| crystal | symmetry | case | experiment | functional | remark | result |
|---|---|---|---|---|---|---|
| beta-MoB2 | - | partner: Cu(001) | - | DFT (r2SCAN) | - | work of adhesion to Cu(001) by r2SCAN 2.64 J/m²; wetting ratio with Cu(001) by r2SCAN 0.76; energy of the interface with Cu(001) by r2SCAN 1.50 J/m² |
| Fm-3m CaS(100)/P63/m LaBr3(10-10) heterointerface, coincidence cell 2 | - | - | - | r2SCAN+rVV10 with HSE06 band edges | - | valence offset (film less substrate) 2.34 eV; conduction offset (film less substrate) 1.33 eV |
| Fm-3m Au(100)/F-43m CdTe(100) stack | - | - | Au on CdTe: Schottky barrier for electrons = 0.6 eV (low-resistivity n-type), Schottky barrier for holes = 0.73 eV (p-type) | r2SCAN+rVV10 with HSE06 band edges | this method failed a lab check: a barrier's change between two metals on one substrate | electron barrier 0.683 eV; hole barrier 0.608 eV |
| P63mc GaN(10-10) with a P-3m1 Ti2O(01-11) overlayer | - | - | - | r2SCAN+rVV10 | this method failed a lab check: work of separation | work of separation 2.56 J/m² |
| P-3m1 MgBr2(0001)/R3m InGaZnO4(11-20) heterointerface | - | - | - | r2SCAN+rVV10 with HSE06 band edges | - | valence offset (film less substrate) -0.928 eV; conduction offset (film less substrate) 1.55 eV |
| Fe2Co6H | #225 | - | - | DFT (r2SCAN) | - | formation energy 0.02 eV per atom |
| Fm-3m NaH(100) on R-3 MnTiO3(01-12) | - | - | - | r2SCAN+rVV10 | - | work of separation 0.726 J/m²; shortest distance across 1.93 Å; interface dipole -2.06 eV |
| InxGa1−xAs (x = 0.1875)/Al0.375Ga0.625As0.75Sb0.25 heterojunction, strained to GaAs (001) | - | - | - | HSE06 + SOC | - | electron barrier from the first layer into the second 0.519 eV; hole barrier from the first layer into the second -0.141 eV; calculated first layer's gap 1.03 eV; calculated second layer's gap 1.41 eV |
| 2L-PtS2 | - | - | - | r2SCAN+rVV10 | this method failed a lab check: work of separation | work of separation 0.328 J/m² |
| Ge/Si1−xGex (x = 0.15625) heterojunction, strained to Ge (110) | - | - | - | HSE06 + SOC | - | electron barrier from the first layer into the second -0.362 eV; hole barrier from the first layer into the second 0.476 eV; calculated first layer's gap 0.716 eV; calculated second layer's gap 0.830 eV |
| ZrNi2RuBe2 | #65 | - | - | DFT (r2SCAN) | - | formation energy -0.44 eV per atom |
| InxGa1−xAs (x = 0.6875)/InxGa1−xAs (x = 0.375) heterojunction, strained to In0.625Al0.375As (001) | - | - | - | HSE06 + SOC | - | electron barrier from the first layer into the second 0.0992 eV; hole barrier from the first layer into the second -0.0548 eV; calculated first layer's gap 0.464 eV; calculated second layer's gap 0.508 eV |
| Cmce P(010) with a P-3m1 Nd2O3(0001) overlayer | - | - | - | r2SCAN+rVV10 | - | work of separation 0.403 J/m²; shortest distance across 2.93 Å; interface dipole -0.0543 eV |
| Pnma SrSnO3(001) on R3m BaTiO3(11-20) | - | - | - | r2SCAN+rVV10 | - | work of separation 2.98 J/m²; shortest distance across 2.01 Å; interface dipole 0.417 eV |
| Pbcm PbO(100) with a Fm-3m Ag(100) overlayer | - | - | - | r2SCAN+rVV10 | - | shortest distance across 2.92 Å; interface dipole 0.924 eV |
| Y3Pt gate electrode on a-Al2O3 | - | - | - | r2SCAN with HSE06 band edges | a learned potential made the glass; doubtful | hole barrier 4.98 eV |
| V3Si on SiGe(100) | - | - | - | r2SCAN with HSE06 band edges | - | electron barrier 0.670 eV; hole barrier 0.364 eV |
| Fm-3m Rb2PtCl6(111) with a Fm-3m HfO2(111) overlayer | - | - | - | r2SCAN+rVV10 | - | work of separation 0.361 J/m²; shortest distance across 3.26 Å; interface dipole 0.651 eV |
| Pm-3m TmTl(100) on Fm-3m LiF(100) | - | - | - | r2SCAN+rVV10 with HSE06 band edges | this method failed a lab check: a barrier's change between two metals on one substrate; 4f levels left out | electron barrier 3.41 eV; hole barrier 8.44 eV |
| TiAl on InAlP2(001) | - | - | - | r2SCAN with HSE06 band edges | this method failed a lab check: a barrier's change between two contacts on one III–V crystal; this method failed a lab check: a barrier's change between two nitrides or other such compounds on Si or Ge | electron barrier 1.00 eV; hole barrier 1.23 eV |
| P4/nmm PbClF(001) on R-3m KSmS2(0001) | - | - | - | r2SCAN+rVV10 | - | work of separation 0.184 J/m²; shortest distance across 3.29 Å; interface dipole 1.31 eV |
| a-Be2Y2O5 gate dielectric on 4H-SiC | - | - | - | r2SCAN with hybrid band edges | a learned potential made the glass | hole barrier 2.46 eV |
| Ta4CN | #14 | - | - | r2SCAN+rVV10 | - | volume 13.4 Å³ per atom |
| HfNi gate electrode on a-HfO2 | - | - | - | DFT (r2SCAN) | a learned potential made the glass | work function of the parted electrode 3.60 eV; unrelaxed work of separation 3.49 J/m² |